{"formula": "HfO2 (polar orthorhombic Pca2₁) doped with Al on 12.5% of the cation sublattice and charge-balanced by vacancies on 3.12% of O sites", "case": "stress-free, Hf28Al4O62 SQS supercell, one configuration", "xc": "HSE", "remark": "not checked against measurements; a more distorted form of the stress-free polar phase is lower", "theoretical bandgap energy (counting any defect levels) [eV]": 5.5}
{"formula": "GaN in the zinc blende structure with zinc occupying 2.08% of the cation sites and oxygen 2.08% of the anion sites", "case": "stress-free, Ga47ZnN47O SQS supercell, one configuration", "xc": "HSE06 on r2SCAN+rVV10 geometries", "remark": "this method missed its lab check", "theoretical bandgap energy (counting any defect levels) [eV]": 3.0}